Calculated properties

C3MoZr2 (No. 156) by HSE06 → volume 14.9 Å³/atom